Computed values

We ran PET-OMAD-S (machine-learned potential) on Ta5NbC3 (Cm) and found that its ΔHf is -0.64 eV per atom.
We ran SCAN on Ni₂CuSn (I4/mmm, #139) (remark: doubtful: it includes the strain energy of another functional's geometry) and found that its ΔHf is -0.10 eV per atom.
When BiRhCl₆ (C2, #5) is calculated with HSE06+D3(BJ), the ΔHf is -0.98 eV per atom.
When Cs₄GaBr₅ (I4, #79) is calculated with rev-vdW-DF2 (remark: doubtful: it includes the strain energy of another functional's geometry), the ΔHf is -1.74 eV per atom.
When V4AgAlC2 (P-6m2) is calculated with PBEsol, the ΔHf is -0.44 eV per atom.
When Ba₄Tl₃InBi₄ (Cm, #8) is calculated with rev-vdW-DF2 (remark: doubtful: it includes the strain energy of another functional's geometry), the ΔHf is -0.59 eV per atom.
We ran rev-vdW-DF2 on MoTeSe (Cm, #8) (remark: doubtful: it includes the strain energy of another functional's geometry) and found that its ΔHf is -0.43 eV per atom.
Experiment gives SnO (P4/nmm) a formation enthalpy of -285.8 kJ/mol (298 K). We ran LDA on SnO (Pca2₁, #29) and found that its ΔHf is -1.50 eV per atom.